Calculated properties

evGW@r²SCAN run on rhombohedral AlGaMgO₄ [R3m, No. 160] finished: calculated minimum direct band gap = 6.095 eV